Calculated properties

RuTiMn2O6 (space group R3)
functional: r2SCAN+U
density ρ: 5.40 g/cm³
energy above the lowest-energy combination of other phases: 47 meV per atom

Fe2TlCsSe4 (space group Cm)
functional: r2SCAN+rVV10
density ρ: 5.57 g/cm³
energy above the lowest-energy combination of other phases: 5 meV per atom
E_coh: 3.69 eV per atom